ωB97M-V/SMD//B3LYP-D4 with no outer waters run on aqueous [Ni(C6H5N3)(H2O)5]²⁺ ion, octahedral, triplet, ligand bound by 1 ring N, protonated at ring N; ligand, in any protonation state: benzotriazole finished: Ni–N(ring) Wiberg bond index = 0.23, Wiberg bond index for Ni–O(aqua) = 0.16
ωB97M-V/SMD//B3LYP-D4 with no outer waters run on aqueous [Ni(C2H3N3)(H2O)5]²⁺ ion, octahedral, triplet, ligand bound by 1 ring N, protonated at ring N; ligand, in any protonation state: 1,2,3-triazole (remark: a structure keeps a stray imaginary mode) finished: Ni–N(ring) Wiberg bond index = 0.23, Wiberg bond index for Ni–O(aqua) = 0.16